Computed values

According to optB88-vdW, Fe$_7$Co$_5$NiPt [Amm2, no. 38] (remark: doubtful: it includes the strain energy of another functional's geometry) has an alloy formation enthalpy from the Cmmm parent compounds Fe$_7$Co$_5$Ni$_2$ and Fe$_7$Co$_5$Pt$_2$ of 4.413 meV per atom.